First-principles data

r2SCAN with a full core hole predicts that an O atom (neighbours In at 2.11 Å (which has 5 O), In at 2.12 Å (5 O), In at 2.23 Å (6 O), In at 2.27 Å (6 O); 3.8 Å from the defect) at an O vacancy (charge +2; the missing O was bonded to 3 In; nearest metals In at 1.9 Å, In at 2.1 Å, In at 3.0 Å, In at 3.6 Å and In at 3.7 Å) in amorphous oxide of In and Zn in the atomic ratio 5:1 (broadened by 1 eV, energy scale aligned to the experimental peak of ZnO) (remark: such values missed their lab check; a learned potential made the glass; includes a lasting rearrangement of the glass) has a photon energy at which the O K-edge absorption cross section first reaches 0.25 Mb of 531.36 eV, an O K-edge XAS intensity-weighted average energy (IWAE, 528–548 eV) of 538.45 eV, an O K-edge XAS peak position (1st of 3 peaks) of 532.9 eV, an energy position of oxygen K-edge XANES peak 2 of 3 of 538.7 eV and a hν at O K-edge XAS peak 3 of 3 of 542.9 eV.
r2SCAN with half a core hole gives an O atom (neighbours Ga at 1.98 Å (which has 6 O), In at 2.11 Å (5 O), In at 2.12 Å (5 O)) in amorphous In-Ga oxide (In:Ga = 1:5) (defect-free, quenched sample 7, 1 eV broadening, energy scale calibrated to ZnO's measured peak) (remark: such values missed their lab check; a learned potential made the glass) a photon energy at which the O K-edge absorption cross section first reaches 0.25 Mb of 531.38 eV, an O K-edge XAS intensity-weighted average energy (IWAE, 528–548 eV) of 538.66 eV, an O K-edge XAS peak position (1st of 5 peaks) of 532.5 eV, an energy position of oxygen K-edge XANES peak 2 of 5 of 536.3 eV, a hν at O K-edge XAS peak 3 of 5 of 538.0 eV and a position of the 4th of 5 absorption peaks at the O K edge of 540.7 eV.
LAK with a full core hole on r2SCAN geometries predicts that an O atom (neighbours Zn at 1.95 Å (which has 4 O), Zn at 1.97 Å (4 O), In at 2.14 Å (5 O), In at 2.28 Å (4 O); 3.15 Å from the defect) at an O vacancy (charge 0; the missing O was bonded to 3 In and 1 Zn; nearest metals In at 2.0 Å, Zn at 2.4 Å, In at 2.5 Å, In at 2.5 Å and In at 3.0 Å) in amorphous In-Ga-Zn-O (In:Ga:Zn = 1:3:6) (broadened by 1 eV, energy scale aligned to the experimental peak of ZnO) (remark: such values missed their lab check; a learned potential made the glass; it may ionize in a larger cell) has a photon energy at which the O K-edge absorption cross section first reaches 0.25 Mb of 531.01 eV, an O K-edge XAS intensity-weighted average energy (IWAE, 528–548 eV) of 538.11 eV, an O K-edge XAS peak position (1st of 3 peaks) of 533.6 eV, an energy position of oxygen K-edge XANES peak 2 of 3 of 537.2 eV and a hν at O K-edge XAS peak 3 of 3 of 546.4 eV.
LAK with a full core hole on r2SCAN geometries predicts that an O atom (neighbours Zn at 1.92 Å (which has 4 O), In at 2.07 Å (5 O), In at 2.10 Å (6 O), In at 2.42 Å (6 O); 1.86 Å from the defect) at an O vacancy (charge +2; the missing O was bonded to 3 In and 1 Zn; nearest metals Zn at 1.9 Å, In at 2.3 Å, In at 2.6 Å, In at 2.7 Å and In at 3.2 Å) in amorphous In-Zn oxide (In:Zn = 2:1) (1 eV broadening, energy scale calibrated to ZnO's measured peak) (remark: such values missed their lab check; a learned potential made the glass) has a photon energy at which the O K-edge absorption cross section first reaches 0.25 Mb of 531.85 eV, an O K-edge XAS intensity-weighted average energy (IWAE, 528–548 eV) of 538.33 eV, an O K-edge XAS peak position (1st of 3 peaks) of 533.6 eV, an energy position of oxygen K-edge XANES peak 2 of 3 of 537.4 eV and a hν at O K-edge XAS peak 3 of 3 of 544.3 eV.
r2SCAN with a full core hole gives an O atom (neighbours Ga at 1.84 Å (which has 4 O), Zn at 1.89 Å (5 O), In at 2.00 Å (5 O)) in amorphous In-Ga-Zn-O (In:Ga:Zn = 3:2:1) (pristine structure from quench run 1, 1 eV line broadening, absolute energy scale set by the measured peak of ZnO) (remark: such values missed their lab check; a learned potential made the glass) a photon energy at which the O K-edge absorption cross section first reaches 0.25 Mb of 532.27 eV, an O K-edge XAS intensity-weighted average energy (IWAE, 528–548 eV) of 538.79 eV, an O K-edge XAS peak position (1st of 4 peaks) of 534.5 eV, an energy position of oxygen K-edge XANES peak 2 of 4 of 536.8 eV, a hν at O K-edge XAS peak 3 of 4 of 542.4 eV and a position of the 4th of 4 absorption peaks at the O K edge of 544.4 eV.
r2SCAN with half a core hole predicts that an O atom (neighbours Zn at 1.96 Å (which has 4 O), In at 2.02 Å (4 O), In at 2.08 Å (5 O)) in amorphous In-Ga-Zn-O (In:Ga:Zn = 2:3:1) (pristine structure from quench run 7, 1 eV line broadening, absolute energy scale set by the measured peak of ZnO) (remark: such values missed their lab check; a learned potential made the glass) has a photon energy at which the O K-edge absorption cross section first reaches 0.25 Mb of 531.44 eV, an O K-edge XAS intensity-weighted average energy (IWAE, 528–548 eV) of 538.60 eV, an O K-edge XAS peak position (1st of 5 peaks) of 533.1 eV, an energy position of oxygen K-edge XANES peak 2 of 5 of 534.9 eV, a hν at O K-edge XAS peak 3 of 5 of 537.1 eV and a position of the 4th of 5 absorption peaks at the O K edge of 540.9 eV.
r2SCAN with a full core hole predicts that an O atom (neighbours Ga at 1.82 Å (which has 5 O), Ga at 1.96 Å (6 O), In at 2.13 Å (6 O), In at 2.38 Å (6 O)) in amorphous In-Ga oxide (In:Ga = 3:1) (defect-free, quenched sample 8, 1 eV broadening, energy scale calibrated to ZnO's measured peak) (remark: such values missed their lab check; a learned potential made the glass) has a photon energy at which the O K-edge absorption cross section first reaches 0.25 Mb of 532.68 eV, an O K-edge XAS intensity-weighted average energy (IWAE, 528–548 eV) of 538.85 eV, an O K-edge XAS peak position (1st of 3 peaks) of 534.6 eV, an energy position of oxygen K-edge XANES peak 2 of 3 of 537.4 eV and a hν at O K-edge XAS peak 3 of 3 of 541.3 eV.
LAK with a full core hole on r2SCAN geometries predicts that an O atom (neighbours Ga at 1.95 Å (which has 4 O), Ga at 1.95 Å (4 O), In at 2.25 Å (5 O), Zn at 2.32 Å (4 O); 1.58 Å from the defect) at an O vacancy (charge +2; the missing O was bonded to 1 In, 1 Ga and 1 Zn; nearest metals Ga at 1.9 Å, Zn at 2.1 Å, In at 3.0 Å, In at 3.1 Å and In at 3.4 Å) in amorphous In-Ga-Zn oxide (In:Ga:Zn = 1:2:1) (1 eV broadening, energy scale calibrated to ZnO's measured peak) (remark: such values missed their lab check; a learned potential made the glass; the structure isn't a minimum in HSE06; includes a lasting rearrangement of the glass) has a photon energy at which the O K-edge absorption cross section first reaches 0.25 Mb of 531.90 eV, an O K-edge XAS intensity-weighted average energy (IWAE, 528–548 eV) of 538.14 eV, an O K-edge XAS peak position (1st of 3 peaks) of 534.2 eV, an energy position of oxygen K-edge XANES peak 2 of 3 of 537.5 eV and a hν at O K-edge XAS peak 3 of 3 of 543.1 eV.